DFT results

Q: What does DFT-PBEsol give for orthorhombic ordered Mg$_{1.5}$Zn$_{0.5}$Ag (Cmmm, orthorhombic)?
A: The density of states within about 0.2 eV of the Fermi energy is 0.277 states/eV per atom, the Drude plasma energy ħω_p averaged over directions is 7.726 eV and the product of resistivity and electron mean free path, averaged over directions is 10.24 10⁻¹⁶ Ω m².

Q: What does DFT (r2SCAN) give for tetragonal Ir$_2$Rh$_3$Al$_5$ (P4/mmm, tetragonal)?
A: The density of states within about 0.2 eV of the Fermi energy is 0.241 states/eV per atom.

Q: What does DFT-PBEsol give for hexagonal Ti$_4$ZnInO$_2$ (P-6m2, hexagonal) ((10-10)-plane biaxial strain: +1.2%)?
A: The density of states within about 0.2 eV of the Fermi energy is 0.662 states/eV per atom, the elastic strain energy is 3.059 meV per atom and the average of the two in-plane principal stresses (tension taken as positive) is 2.996 GPa.

Task: estimate the r²SCAN-L result for rhombohedral Mn2CoMoO6 (No. 146) (remark: doubtful).
Answer: density of states within about 0.2 eV of the Fermi energy 0.255 states/eV per atom, spin polarization P close to the Fermi level -99.11 % and highest spin moment of any atom 2.296 Bohr magnetons

Task: estimate the rev-vdW-DF2 result for monoclinic NbAl (P2$_1$/m, monoclinic) (lattice parameters set to VAl values).
Answer: density of states within about 0.2 eV of the Fermi energy 0.589 states/eV per atom and mean carrier speed at the Fermi energy 3.989 10⁵ m/s

Task: estimate the WC result for alpha-Ti (P6$_3$/mmc, hexagonal) (+1.8% [0001]/[11-20] shear strain).
Answer: density of states within about 0.2 eV of the Fermi energy 1.178 states/eV per atom and mean carrier speed at the Fermi energy 2.588 10⁵ m/s

Task: estimate the r²SCAN+D3(BJ) result for triclinic ZrAuF$_6$ (P-1, triclinic).
Answer: density of states within about 0.2 eV of the Fermi energy 0.557 states/eV per atom

Task: estimate the MS-B86bl result for cubic NiAu$_7$ (Fm-3m, cubic).
Answer: density of states within about 0.2 eV of the Fermi energy 0.405 states/eV per atom

Q: What does DFT (r2SCAN) give for tetragonal Hf$_2$NbSn (P4/mmm, tetragonal)?
A: The density of states within about 0.2 eV of the Fermi energy is 0.617 states/eV per atom and the mean carrier speed at the Fermi energy is 4.244 10⁵ m/s.

Task: estimate the hybrid DFT (HSE06) result for cubic Cu$_6$In$_2$N (Fm-3m, cubic) (remark: doubtful).
Answer: density of states within about 0.2 eV of the Fermi energy 0.363 states/eV per atom

Task: estimate the OFR2 result for hexagonal Sn$_2$CGe (P6$_3$mc, hexagonal) ((10-10)-plane biaxial strain: -2.4%).
Answer: density of states within about 0.2 eV of the Fermi energy 0.170 states/eV per atom

Q: What does DFT (r2SCAN) give for rhombohedral In$_2$CoNiSb$_2$ (R3m, rhombohedral) ((10-10)-plane biaxial strain: +1%)?
A: The density of states within about 0.2 eV of the Fermi energy is 0.310 states/eV per atom, the elastic strain energy is 1.909 meV per atom and the average of the two in-plane principal stresses (tension taken as positive) is 1.544 GPa.